Simulation summary

According to DFT-HSE06, Co2NbRu [P4/mmm] has a volume of 12 Å³ per atom.
At the SCAN+rVV10 level, GeTiZn2 [P4/mmm] (lattice parameters set to HfZn2Ge values) shows a density of states within about 0.2 eV of the Fermi level of 0.341 states/eV per atom and a mean Fermi velocity of 6.120 10⁵ m/s.